DFT results

Hf3Ru4Sn (No. 47) was studied in r2SCAN, where its Im ε_inter at ħω = 3 eV equals 18 and its Im ε_inter at ħω = 5 eV equals 14. Within r2SCAN, Nb4SiB (P4/mcc) is found to have a calculated band gap of 0.00 eV. Within r²SCAN+rVV10, LaBi2Sb2 (No. 63) is found to have a Bi 6p-band center vs. EF (occupied states) of -2.92 eV, a number of 5s electrons per antimony atom in filled states of 1.6, a Sb 5s-band center vs. EF (occupied states) of -9.15 eV, a number of 5p electrons per antimony atom in filled states of 3.4 and a Sb 5p-band center vs. EF (occupied states) of -2.53 eV. Within r2SCAN, Pd8Al21 (No. 88) is found to have a shear modulus of 58.8 GPa, an elastic modulus of 153 GPa, a Poisson ratio of 0.30, a density of 5.23 g/cc, a bulk modulus of 125 GPa and an elastic anisotropy (universal index) of 0.03. Within HSE06, ZnMnP2O7 (No. 2) is found to have a size of the largest magnetic moment inside any manganese atomic sphere of 4.12 Bohr magnetons. Zn3TeSe2 (No. 9) was studied in HSE06, where its calculated direct gap Eg^dir equals 2.28 eV, its bandgap calculated with spin–orbit coupling (SOC) equals 2.09 eV and its calculated lowest direct bandgap including spin-orbit interaction equals 2.09 eV. Within r²SCAN+rVV10, C14H6CaCuN2O8 (P21/c) is found to have an electron effective mass at 7° from the a axis of 34 mₑ. Ti2InAl (P4/mmm) was studied in r2SCAN, where its ΔHf equals -0.35 eV/atom. Pt2InGa (Pmmn) was studied in r2SCAN, where its volume-specific absorption cross-section σ_abs/V of a small sphere in H₂O (400–700 nm) equals 16 μm²/μm³ and its volume-specific absorption cross-section σ_abs/V of a small sphere in H₂O (700–1350 nm) equals 7.1 μm²/μm³. Within r2SCAN, Pd13Zn3 (No. 38) is found to have a mean Bader basin volume V_Bader of Pd of 15.4 Å3 and a mean Bader basin volume V_Bader of Zn of 11.2 Å3. Within r2SCAN, ScPtIn (No. 62) is found to have an EFG Vzz (Sc) of 1.68 ×10²¹ V/m², an EFG asymmetry parameter η at the Sc site of 0.26, a magnitude of the Sc quadrupole coupling constant of 8.93 MHz, a highest-frequency Sc NQR line of 1.90 MHz, an EFG Vzz (In) of 12.4 ×10²¹ V/m² and an EFG asymmetry parameter η at the In site of 0.47. Li3BiZn2O6 (No. 12) was studied in r2SCAN, where its convex hull distance ΔE_hull equals 18 meV per atom, its cohesive energy equals 3.89 eV/atom, its density equals 6.29 g/cc and its formation energy with SOC equals -1.606 eV/atom. Zr2NiIr (No. 38) was studied in r2SCAN, where its volume per atom equals 17.6 Å³/atom. NaCa2C3H (No. 127) was studied in r2SCAN, where its energy separation between the two highest valence bands equals 1.65 eV. ordered Nb3Ga0.5Al0.5 (No. 200) was studied in r2SCAN, where its intraband plasma frequency equals 4.27 eV, its root mean square (RMS) electron velocity on the Fermi surface equals 2.88 ×10⁵ m/s and its product of resistivity and mean free path equals 8.45 ×10⁻¹⁶ Ω m². SrCaVF6 (P-31c) was studied in r²SCAN+U shifted to the HSE06 gap, where its optical absorption edge at 1 μm⁻¹ (direct transitions only) equals 5.74 eV, its calculated absorption onset energy minus bandgap equals 2.33 eV, its optical absorption edge at 10 μm⁻¹ (direct transitions only) equals 9.34 eV, its absorption coefficient at 589 nm from direct transitions equals 0.00 per μm and its theoretical maximum power conversion efficiency of a 0.5 μm thick solar cell from direct absorption equals 0.0 %. Within HSE06, MgScMoO4 (No. 74) is found to have a size of the largest magnetic moment inside any molybdenum atomic sphere of 1.64 Bohr magnetons. Sr2Pd4AlSn3 (No. 115) was studied in r2SCAN, where its wavelength of the reflectance dip equals 690 nm and its reflectance at the local minimum of the reflection spectrum equals 66 %. CeTb2N3 (No. 164) was studied in r2SCAN, where its shortest Tb–N bond length equals 2.46 Å and its shortest Ce–N bond length equals 2.50 Å. sumanene (C21H12) was studied in r²SCAN+rVV10, where its average QTAIM charge of C equals -0.03 e and its average QTAIM charge of H equals 0.05 e. Y5Sc3Se8 (No. 166) was studied in r2SCAN, where its wavelength of the reflectance dip equals 400 nm and its reflectance at the local minimum of the reflection spectrum equals 5 %. Rb2Si2S5 (C2/c) was studied in r²SCAN+rVV10, where its Pugh ratio (K/G) equals 2.16, its vl equals 3.34 km s⁻¹, its shear-wave speed cs equals 1.78 km s⁻¹, its Debye velocity equals 1.99 km s⁻¹, its Debye temperature equals 197 K and its κph,min equals 0.42 W m⁻¹ K⁻¹. Ca5Mg2 (No. 166) was studied in r2SCAN, where its intraband plasma frequency equals 3.37 eV, its root mean square (RMS) electron velocity on the Fermi surface equals 4.31 ×10⁵ m/s, its product of resistivity and mean free path equals 20.4 ×10⁻¹⁶ Ω m², its min. plasma freq. equals 3.15 eV, its ħω_p (max) equals 3.76 eV and its figure of merit ρλ along the optimal transport axis equals 18.1 ×10⁻¹⁶ Ω m². Cu2Sn2Cl7 (No. 12) was studied in r²SCAN+rVV10, where its hole effective mass at 7° from [10−1] equals 1.5 mₑ, its mh* (25° from c*) equals 4.3 mₑ and its effective mass of holes in the b direction equals 5.0 mₑ. V5WMn6 (No. 65) was studied in r2SCAN, where its EFG Vzz (W) equals -1.16 ×10²¹ V/m² and its EFG asymmetry parameter η at the W site equals 0.54. La2IrAu3Ge4 (No. 99) was studied in r2SCAN (remark: metallic, and in good metals electrons carry most of the heat), where its carrier thermal conductivity at 300 K according to the Wiedemann–Franz law equals 26 W m⁻¹ K⁻¹, its Pugh ratio (K/G) equals 2.78, its vl equals 3.94 km s⁻¹, its shear-wave speed cs equals 1.94 km s⁻¹, its Debye velocity equals 2.18 km s⁻¹, its Debye temperature equals 238 K and its κph,min equals 0.58 W m⁻¹ K⁻¹. Within r2SCAN, NaEuFeH6 (No. 216) is found to have a convex hull distance ΔE_hull of 3 meV per atom, a cohesive energy of 2.81 eV/atom and a density of 4.40 g/cc. Within r2SCAN, Sc8RuIr2 (No. 12) is found to have a 44 component of the elastic stiffness tensor in Voigt notation of 10.9 GPa, a 55 component of the elastic stiffness tensor in Voigt notation of 30.6 GPa, a 66 component of the elastic stiffness tensor in Voigt notation of 17.7 GPa, a 15 component of the elastic stiffness tensor in Voigt notation of -3.4 GPa, a 25 component of the elastic stiffness tensor in Voigt notation of 3.2 GPa and a 35 component of the elastic stiffness tensor in Voigt notation of -8.1 GPa. Y5Ni2Zn (I4/mcm) was studied in r2SCAN, where its net magnetization equals 0.020 T and its spin polarization at EF equals -6 %. PuFeC2 (P4/nmm) was studied in r2SCAN, where its Im ε_inter at ħω = 3 eV equals 13 and its Im ε_inter at ħω = 5 eV equals 6.1. CaAu8Sn2 (No. 71) was studied in r2SCAN, where its ΔHf equals -0.24 eV/atom. Within r2SCAN, SmTiO3Cl (C2/m) is found to have an EFG Vzz (Ti) of 4.57 ×10²¹ V/m², an EFG asymmetry parameter η at the Ti site of 0.34, a magnitude of the Ti quadrupole coupling constant of 27.3 MHz, a highest-frequency Ti NQR line of 5.78 MHz, an EFG Vzz (Cl) of 1.00 ×10²¹ V/m² and an EFG asymmetry parameter η at the Cl site of 0.99.